Calculations on a polar o-phase (Pca21) Hf$_{0.5}$Zr$_{0.5}$O$_2$ (110) film with 8 layers of metal ions and vacuum on both sides (polar axis: c, ordering: alternate Hf/Zr planes, surface substitution: O → 2 Cl, count on each face: 1 per 37 Å² cell) with r2SCAN+rVV10 (remark: not checked against measurements) yield a cation Bader charge averaged over cation layer 1 on both sides (layer 1 = outermost) of 2.60 e, a cation Bader charge averaged over cation layer 2 on both sides (layer 1 = outermost) of 2.65 e, a cation Bader charge averaged over cation layer 3 on both sides (layer 1 = outermost) of 2.68 e and a cation Bader charge averaged over cation layer 4 on both sides (layer 1 = outermost) of 2.67 e.